DFT results

SrZrO₃ perovskite (1 Sr_Zr + 1 O vacancy per 8 f.u.), most stable configuration found, fully relaxed, P1 symmetry, pseudocubic a ≤ b ≤ c | PBEsol (remark: not checked against measurements; the cell is polar, so this may be a frozen ferroelectric's response; includes local shifts around the defects) | ionic polarization from formal charges 12.6 μC/cm²